DFT results

Formula; Space group; System; Method; Remark; Result; expt.
SrCoOS; Pmmm; -; PBE; -; "DOS within ~0.2 eV of E_F 0.669 states/eV per atom; mean Fermi velocity ⟨v_F⟩ 3.276 10⁵ m/s"; -
monoclinic Cd1 O4 Sn3; Cm, no. 8; -; PBE; doubtful: it includes the strain energy of another functional's geometry; E_f -1.07 eV per atom; -
orthorhombic Hf1 O8 Ti3; C222, no. 21; under uniaxial strain of +2.25% in the [100] direction; GFN1-xTB (tight binding); doubtful; CBM effective mass 1.23 m_0; -
tetragonal Hf1 N2 Ti1; P4/mmm, no. 123; +1.2% [100]/[001] shear strain; PBE; -; "avg. NN distance r_NN 2.208 Å; min. Ti–1NN distance 2.208 Å; maximum distance from Ti to its first-shell neighbors 2.215 Å"; -
tetragonal Al1 Co1 Ge1 Ru1; P4mm, no. 99; -; optB88-vdW; -; net spin moment 0.08 μ_B/atom; -
1T-SnSe2; -; -; SevenNet-l3i5+D3(BJ) (machine-learned potential); -; E_f -0.37 eV per atom; formation enthalpy = -124.7 kJ/mol (298 K)
tetragonal K1 O6 Rb1 Sb2; P4/mmm, no. 123; -; PBEsol; doubtful; DOS within ~0.2 eV of E_F 0.125 states/eV per atom; -
tetragonal Cd1 Se1 Sn4 Te4; I4mm, no. 107; -; PET-MAD-S 1.6 (machine-learned potential); -; lowest zone-center optical phonon frequency (negative if imaginary) -70.18 1/cm; -